First-principles data

Crystal; Symmetry; Functional; KR (300 K, MLIP) [GPa]; experiment
HoPd2Pb; Fm-3m; a learned potential, Reuss's bound at 300 K, on a structure that the potential relaxed and DFT didn't; 109.2; -
tetragonal Cu2HfSi2; No. 139; PET-OMAD, Reuss's bound at 300 K, on a structure that the potential relaxed and DFT didn't; 155.4; -
cubic MgNd3O; No. 221; PET-OMat, Reuss's bound at 300 K, on a structure that the potential relaxed and DFT didn't; 56.5; -
hexagonal TaSb; No. 187; PET-OMAD, Reuss's bound at 300 K (on a structure that the potential relaxed and DFT didn't); 128; -
orthorhombic Mn3BN; No. 63; a learned potential, Reuss's bound at 300 K, on a structure that the potential relaxed and DFT didn't; 184; -
Pt2AlSbO8; Imm2; a learned potential, Reuss's bound at 300 K, on a structure that the potential relaxed and DFT didn't; 244.1; -
hexagonal BiRhDy; No. 189; a learned potential, Reuss's bound at 300 K, on a structure that the potential relaxed and DFT didn't; 101; -
cubic V3P; No. 223; a learned potential, Reuss's bound at 300 K, on a structure that the potential relaxed and DFT didn't; 200.2; -
orthorhombic In3TlPdNa; No. 51; a learned potential, Reuss's bound at 300 K, on a structure that the potential relaxed and DFT didn't; 45.9; -
orthorhombic BeB2C2; No. 19; a learned potential, Reuss's bound at 300 K, on a structure that the potential relaxed and DFT didn't; 155.2; -
ScAuBe; Pnma; a learned potential, Reuss's bound at 300 K, on a structure that the potential relaxed and DFT didn't; 116; -
orthorhombic Al5Ni3Mo4B4; No. 47; a learned potential, Reuss's bound at 300 K, on a structure that the potential relaxed and DFT didn't; 197.2; -
Zr3Nb2NiBi3; P63/mcm; a learned potential, Reuss's bound at 300 K, on a structure that the potential relaxed and DFT didn't; 125.7; -
Zr2SnB; P63/mmc; a learned potential, Reuss's bound at 300 K, on a structure that the potential relaxed and DFT didn't; 116.9; -
orthorhombic Ni3Gd2B6; No. 65; a learned potential, Reuss's bound at 300 K, on a structure that the potential relaxed and DFT didn't; 176.5; -
cubic Pd2LuLi; No. 225; a learned potential, Reuss's bound at 300 K, on a structure that the potential relaxed and DFT didn't; 88.2; -
monoclinic lithium manganese(III) oxide; -; a learned potential, Reuss's bound at 300 K, on a structure that the potential relaxed and DFT didn't; 91.3; -
monoclinic GdNdB2O6; No. 11; a learned potential, Reuss's bound at 300 K, on a structure that the potential relaxed and DFT didn't; 118.7; -
LiCdBi; F-43m; PET-OMAD, Reuss's bound at 300 K (on a structure that the potential relaxed and DFT didn't); 33; -
cubic cadmium selenide (CdSe); No. 216; a learned potential, Reuss's bound at 300 K, on a structure that the potential relaxed and DFT didn't; 56.8; CdSe (P63mc): bulk modulus = 53 GPa
orthorhombic Os2NdB2; No. 70; PET-OMat, Reuss's bound at 300 K (on a structure that the potential relaxed and DFT didn't); 184; -
tetragonal Ca5Ge3; No. 140; a learned potential, Reuss's bound at 300 K, on a structure that the potential relaxed and DFT didn't; 39.3; -
trigonal Zn8MoMg; No. 164; a learned potential, Reuss's bound at 300 K, on a structure that the potential relaxed and DFT didn't; 87.5; -
hexagonal sodium fluoroborate (NaBF4); No. 180; a learned potential, Reuss's bound at 300 K, on a structure that the potential relaxed and DFT didn't; 21.5; -